DFT results

Calculations on a free-standing (001) slab of monoclinic (P21/c) HfO2 with 6 cation layers (2×1 surface cell, unpassivated surfaces, 1 Mg_Hf and 1 V_O per 53 Å² supercell, dopants in the first (outermost) cation layer) with PBEsol on r2SCAN+rVV10 geometries (remark: not checked against measurements) yield a Mg substitution energy, rocksalt MgO consumed and monoclinic HfO2 produced of -0.164 eV per Mg and a change in the vacuum level difference across the slab relative to the undoped slab (surface closer to the dopants minus surface farther away) of -0.54 eV. With r2SCAN on r2SCAN+rVV10 geometries, we obtain for a free-standing α-Al2O3(0001) thin film (corundum, R-3c, 7 cation layers) (orientation referred to a 4.8 × 4.8 × 13.0 Å cell, 2×2 in-plane repeat, clean slab, 2 Mg replacing Al and 1 O vacancy per 78 Å² lateral cell, dopants in the central slab layers) (remark: not checked against measurements) a solution energy (taking up rock-salt MgO and giving off corundum) of 1.592 eV per Mg and an absolute value of the change in the vacuum potential jump on dopant incorporation of 0.00 eV.